Computed values

Calculations on cubic SrVO3 (uniaxial strain ε = +1.5% along [110]) with DFT (PBEsol) (remark: doubtful) yield a largest local magnetic moment (spin contribution) of 0.255 μB.